| Crystal | Space group | Method | Formation energy [eV per atom] |
|---|---|---|---|
| Li2Ga3AlAs2Te4 | No. 8 | DFT (r2SCAN) | -0.65 |
| K2CuO2 | No. 71 | r2SCAN+U | -1.19 |
| Ca2BeH2F4 | No. 121 | r2SCAN+rVV10 | -2.74 |
| RbK3O | Cmcm | DFT (PBEsol) | -0.63 |